Calculated properties

1. CdCoO₂ [Pmmm], at 4.5 GPa: SevenNet-l3i5 (machine-learned potential) cell volume per atom 11.7 Å^3/atom
2. Cd₂SSe [R3m]: PBE+D3 elastic modulus C33 86.47 GPa, elastic modulus C44 12.49 GPa, Poisson's ratio (Voigt–Reuss–Hill average) 0.381, longitudinal sound velocity vl (polycrystalline) 3.853 km s⁻¹, polycrystalline transverse sound velocity 1.691 km s⁻¹, ΘD (elastic) 189.4 K
3. NbMoN2 [P3m1]: SevenNet-l3i5 (machine-learned potential) lowest zone-centre optic mode frequency (negative when imaginary) 78.93 cm^-1
4. Cu6In3Al2GaO12 [P-31m], +2% biaxial strain in the (0001) plane, other dimensions held: PBE energy relative to the unstrained structure 6.157 meV/atom